Computed values

Formula	Symmetry	Functional	Remark	Energy of mixing from BaSi2 and SrSi2 in the P-3m1 structure [meV/atom]
Ba2SrSi6	R-3	rSCAN	doubtful: it includes the strain energy of another functional's geometry	5.638